formula & case & method & remark & E_CBM - E(0/−1) [eV] & E_CBM - E(−1/−2) [eV] & E(0/−1) - E_VBM [eV] & E(−1/−2) - E_VBM [eV] \\
\hline
interstitial O in non-crystalline InGaZnO₄ & site whose relaxed q = 0 state is a peroxy group, bonds in Å: first O to Ga 1.88 and Zn 1.98, second O to Zn 2.02 and In 2.45 & DFT-r2SCAN & a learned potential made the glass; not checked against measurements, and a related check on crystals missed; a single hole may be bound too weakly; one site in one model; includes a lasting rearrangement of the glass & 0.80 & 1.15 & 0.65 & 0.30 \\